{"compound": "rhombohedral O3VZr", "space_group": "R3c", "method": "r2SCAN+U", "calculated VBM–CBM gap [eV]": 2.01}
{"compound": "LiSr3OsO6", "space_group": "C2", "method": "HSE", "calculated VBM–CBM gap [eV]": 2.84}